First-principles data

## thiospinel CoRh$_2$S$_4$
r2SCAN results
nearest neighbours (Co–S): 2.28 Å
nearest neighbours (Rh–S): 2.37 Å

## NaCmTe$_2$ in R$\bar{3}$m, No. 166
r²SCAN+rVV10 results
nearest neighbours (Cm–Te): 3.14 Å
nearest neighbours (Na–Te): 3.22 Å

## Au2Ga2Sb in P63/mmc
r2SCAN results
nearest neighbours (Au–Ga): 2.60 Å
nearest neighbours (Au–Sb): 2.91 Å

## V-Mo-Au compound V$_2$MoAu in P4/nmm, No. 129
r2SCAN results
nearest neighbours (V–Mo): 2.61 Å
nearest neighbours (V–Au): 2.71 Å

## Au-Ti-Ga compound Au$_2$TiGa in Fm$\bar{3}$m, No. 225
r2SCAN results
nearest neighbours (Au–Ga): 2.78 Å
nearest neighbours (Au–Ti): 2.78 Å

## Y-Pd-Au compound Y$_2$Pd$_2$Au in P4/mbm, No. 127
r2SCAN results
nearest neighbours (Pd–Pd): 2.75 Å
nearest neighbours (Y–Pd): 2.79 Å
nearest neighbours (Pd–Au): 2.97 Å

## dysprosium rhodium silicide (Dy$_2$Rh$_3$Si$_5$) in C2/c, No. 15
r2SCAN results
nearest neighbours (Rh–Si): 2.35 Å
nearest neighbours (Dy–Si): 2.97 Å

## Ti-Ni-In compound Ti$_3$Ni$_4$In in P4/mmm, No. 123
r2SCAN results
nearest neighbours (Ti–Ni): 2.53 Å
nearest neighbours (Ni–In): 2.71 Å

## sodium manganese oxide (NaMn$_3$O$_8$) in C2/m, No. 12
r²SCAN+U results
nearest neighbours (Mn–O): 1.59 Å
nearest neighbours (Na–O): 2.39 Å

## Bi$_2$CmO$_4$I in P4/mmm, No. 123
r2SCAN results
nearest neighbours (Bi–O): 2.25 Å
nearest neighbours (Cm–O): 2.46 Å
nearest neighbours (Bi–I): 3.66 Å

## NpPu$_2$As$_2$N$_2$ in C2/m, No. 12
r2SCAN results
nearest neighbours (Np–N): 2.01 Å
nearest neighbours (Pu–N): 2.37 Å
nearest neighbours (Np–As): 2.86 Å

## aluminum germanide (AlGe) in Cm, No. 8
r2SCAN results
nearest neighbours (Al–Ge): 2.48 Å

## Ca-Pt-Ag compound Ca$_8$PtAg$_2$ in C2/m, No. 12
r2SCAN results
nearest neighbours (Ca–Pt): 3.01 Å
nearest neighbours (Ca–Ag): 3.07 Å

## scandium titanium carbide (ScTiC$_2$) in P6$_3$/mmc, No. 194
r2SCAN results
nearest neighbours (C–C): 1.67 Å
nearest neighbours (Ti–C): 2.12 Å
nearest neighbours (Sc–C): 2.44 Å

## Cr2USe6 in C2/m
r²SCAN+rVV10 results
nearest neighbours (Cr–Se): 2.46 Å
nearest neighbours (U–Se): 2.68 Å

## La-Pd-Au compound LaPd$_6$Au$_6$ in Immm, No. 71
r2SCAN results
nearest neighbours (Pd–Pd): 2.70 Å
nearest neighbours (Pd–Au): 2.71 Å
nearest neighbours (La–Au): 3.12 Å

## Mn-Pt-Zn compound Mn$_2$PtZn in F$\bar{4}$3m, No. 216
r2SCAN results
nearest neighbours (Mn–Mn): 2.66 Å
nearest neighbours (Mn–Pt): 2.66 Å
nearest neighbours (Mn–Zn): 2.66 Å

## copper bromide (Cu$_2$Br$_3$) in Imm2, No. 44
r²SCAN+rVV10 results
nearest neighbours (Cu–Br): 2.34 Å

## neodymium yttrium iodide (NdYI$_6$) in C2, No. 5
r²SCAN+rVV10 results
nearest neighbours (Y–I): 3.03 Å
nearest neighbours (Nd–I): 3.11 Å

## Li5AsS4Br2 in Amm2
r2SCAN results
nearest neighbours (As–S): 2.18 Å
nearest neighbours (Li–S): 2.46 Å
nearest neighbours (Li–Br): 2.47 Å

## BaIrTeO$_6$ in P312, No. 149
r2SCAN results
nearest neighbours (Te–O): 1.96 Å
nearest neighbours (Ir–O): 2.01 Å
nearest neighbours (Ba–O): 2.69 Å

## Ti-Mo-Ir compound Ti$_3$MoIr$_2$ in P4/mmm, No. 123
r2SCAN results
nearest neighbours (Ti–Ir): 2.67 Å
nearest neighbours (Ti–Mo): 2.67 Å

## Ca-Cu-Au-Zn compound Ca$_2$CuAu$_3$Zn$_4$ in P$\bar{4}$m2, No. 115
r2SCAN results
nearest neighbours (Au–Zn): 2.54 Å
nearest neighbours (Cu–Zn): 2.54 Å
nearest neighbours (Ca–Au): 3.16 Å

## Ti3Te in Pm-3n
r2SCAN results
nearest neighbours (Ti–Ti): 2.59 Å
nearest neighbours (Ti–Te): 2.90 Å

## HgIBr$_3$ in C2/m, No. 12
r²SCAN+rVV10 results
nearest neighbours (Hg–Br): 2.45 Å
nearest neighbours (I–Br): 2.72 Å

## lanthanum platinum hydride (LaPtH$_5$) in C2/c, No. 15
r2SCAN results
nearest neighbours (Pt–H): 1.64 Å
nearest neighbours (La–H): 2.39 Å

## cesium cerium yttrium selenide (Cs$_4$CeY$_3$Se$_8$) in R$\bar{3}$m, No. 166
r²SCAN+rVV10 results
nearest neighbours (Y–Se): 2.89 Å
nearest neighbours (Ce–Se): 2.97 Å
nearest neighbours (Cs–Se): 3.53 Å

## Cu-Ag-Au-Ga compound CuAgAuGa in F$\bar{4}$3m, No. 216
r2SCAN results
nearest neighbours (Ag–Ga): 2.71 Å
nearest neighbours (Cu–Au): 2.71 Å

## K3Fe2Cl9 in P-3m1
r²SCAN+U+rVV10 results
nearest neighbours (Fe–Cl): 2.28 Å
nearest neighbours (K–Cl): 3.40 Å

## LiYbBO3 in P21/c
r2SCAN results
nearest neighbours (B–O): 1.38 Å
nearest neighbours (Li–O): 1.93 Å
nearest neighbours (Yb–O): 2.37 Å

## RbAgSe4 in P212121
r²SCAN+rVV10 results
nearest neighbours (Se–Se): 2.36 Å
nearest neighbours (Ag–Se): 2.60 Å
nearest neighbours (Rb–Se): 3.46 Å

## ZnV2S4 in Ima2
r2SCAN results
nearest neighbours (Zn–S): 2.28 Å
nearest neighbours (V–S): 2.35 Å